First-principles data

crystal	symmetry	functional	elastic shear modulus [GPa]	Young's modulus (Y) [GPa]
potassium fluorochromate	P1	r2SCAN meta-GGA	12	30